Simulation summary

## slab model of the orthorhombic Pbcn HfO2 (011) surface (free-standing, 8 cation layers), clean slab, indexed to a 4.9 × 5.7 × 5.2 Å bulk cell
r2SCAN+rVV10 results
remark: not checked against measurements
surface stress along the cell's 4.90 Å edge (positive if tensile): -2.68 N/m
surface stress perpendicular to the cell's 4.90 Å edge (positive if tensile): -0.92 N/m
magnitude of the shear surface stress along the cell's 4.90 Å edge: 0.00 N/m